| Formula | Symmetry | Functional | Remark | Result |
|---|---|---|---|---|
| Co2NiPtAl4 | Pmm2, no. 25 | r2SCAN | doubtful | Hill shear modulus 97.79 GPa; Hill Young's modulus EH 248.5 GPa; Poisson's ratio (Voigt–Reuss–Hill average) 0.271; longitudinal acoustic velocity (polycrystalline average) 6.223 km s⁻¹; polycrystalline shear wave velocity 3.490 km s⁻¹; Debye temperature derived from elastic moduli 499.6 K |
| Nb3WCN2 | Imm2 | PET-OMAD-S (machine-learned potential) | - | Hill shear modulus 145.6 GPa; Hill Young's modulus EH 373.7 GPa; Poisson's ratio (Voigt–Reuss–Hill average) 0.284; longitudinal acoustic velocity (polycrystalline average) 6.849 km s⁻¹; polycrystalline shear wave velocity 3.764 km s⁻¹; Debye temperature derived from elastic moduli 551.8 K |
| TaNi2Pd | Pmmn, no. 59 | PET-OMat-S (machine-learned potential) | - | Hill shear modulus 74.48 GPa; Hill Young's modulus EH 200.8 GPa; Poisson's ratio (Voigt–Reuss–Hill average) 0.348; longitudinal acoustic velocity (polycrystalline average) 5.051 km s⁻¹; polycrystalline shear wave velocity 2.439 km s⁻¹; Debye temperature derived from elastic moduli 343.5 K |
| VCr5RhNi | Pmm2 | PET-OMat-S (machine-learned potential) | - | Hill shear modulus 87.43 GPa; Hill Young's modulus EH 230.5 GPa; Poisson's ratio (Voigt–Reuss–Hill average) 0.318; longitudinal acoustic velocity (polycrystalline average) 6.357 km s⁻¹; polycrystalline shear wave velocity 3.283 km s⁻¹; Debye temperature derived from elastic moduli 476.8 K |
| Al5As4Sb | I-4 | PET-MAD-S 1.6 (machine-learned potential) | - | Hill shear modulus 37.43 GPa; Hill Young's modulus EH 93.73 GPa; elastic tensor component C11 104.8 GPa; elastic tensor component C12 37.77 GPa; elastic tensor component C13 46.34 GPa; elastic tensor component C33 96.64 GPa |
| ordered Hg0.5Zn0.5Se0.5Te0.5 | Pmm2, no. 25 | Stillinger-Weber (force field) | - | Hill shear modulus 20.52 GPa; Hill Young's modulus EH 54.86 GPa; Poisson's ratio (Voigt–Reuss–Hill average) 0.337; longitudinal acoustic velocity (polycrystalline average) 3.451 km s⁻¹; polycrystalline shear wave velocity 1.712 km s⁻¹; Debye temperature derived from elastic moduli 188.3 K |
| Ba4Bi2Se | I4/mmm | MACE-MPA-0+D3(BJ) (machine-learned potential) | - | Hill shear modulus 9.48 GPa; Hill Young's modulus EH 25.32 GPa; Poisson's ratio (Voigt–Reuss–Hill average) 0.335 |
| Mg5S3Se2 | Cm | SevenNet-0 (machine-learned potential) | - | Hill shear modulus 19.59 GPa; Hill Young's modulus EH 52.02 GPa; Poisson's ratio (Voigt–Reuss–Hill average) 0.328; longitudinal acoustic velocity (polycrystalline average) 5.491 km s⁻¹; polycrystalline shear wave velocity 2.780 km s⁻¹; Debye temperature derived from elastic moduli 319.0 K |